Calculated properties

Calculations on tetragonal V-Al compound VAl4 [I4/m] with DFT-PBEsol yield a computed energy gap of 0.00 eV.

Calculations on monoclinic thiocarbamide [P21/c] (at 2 GPa) with HSE06+BSE yield a binding energy E_b of the lowest-energy direct exciton of 2.058 eV and a refractive index at λ = 589 nm from the Bethe–Salpeter equation of 1.857. Experiment gives CH4N2S (P21/c) at ambient pressure a refractive index of 1.685 (at 589 nm, middle principal value, 298 K).

With DFT-r2SCAN, we obtain for hexagonal Mn-Co compound MnCo7 [P-6m2] a net magnetic moment μ of 2.00 Bohr magnetons per atom.

With PET-OMat-S (machine-learned potential), we obtain for tetragonal Cu-Co-Sn compound CuCoSn4 [I422] a K_0 of 69 GPa.